First-principles data

1. Os3ReTiZr2Hf (P4mm, no. 99): GGA-PBEsol logarithmic mean energy of the phonons that couple, with spin-orbit coupling 18.3 meV, London penetration depth without defects, with spin-orbit coupling 50 nm, coherence length without defects, with spin-orbit coupling 1700 nm, product of λ and the phonons' mean square energy, with spin-orbit coupling 177 meV²